Task: estimate the AM05 result for a neutral Nb self-interstitial in Nb2F5 (space group Im-3m, #229) (42-atom cell) (remark: doubtful: the average over energy may be far from the value at the Fermi level itself, and can even change the other way).
Answer: density of states within about 0.4 eV of the Fermi level 0.140 states/eV per atom